DFT results

Formula & Space group & Method & Result \\
\hline
Ag$_{2}$CuSiTe$_{4}$ & I-4, tetragonal & r2SCAN+rVV10 & mean Bader charge (Ag) 0.13 e; mean Bader charge (Cu) 0.22 e; mean Bader charge (Si) 0.81 e; mean Bader charge (Te) -0.32 e \\
MgPd2As & Pnma & DFT-r2SCAN & mean Bader charge (Mg) 1.62 e; mean Bader charge (Pd) -0.64 e; mean Bader charge (As) -0.34 e \\